{"compound": "wurtzite AlN", "space_group": "P63mc", "system": "vacancy of Al next to interstitial H, charge -1, C1 but nearly Cs symmetry, atom: the defect's H, with 1 N as neighbours", "method": "r²SCAN", "H···N distance to the nearest acceptor that the N–H bond points toward [Å]": 2.49, "N···N separation in the N–H···N contact with the nearest acceptor that the bond faces [Å]": 3.29, "donor–hydrogen–acceptor angle for N–H and the nearest acceptor it faces (N) [°]": 133}